Computed values

NiPtLi12 (P2/m, no. 10); MS-PBEl (remark: doubtful: it includes the strain energy of another functional's geometry); energy of mixing from NiLi6 and PtLi6 in the R-3m structure: 0.125 meV/atom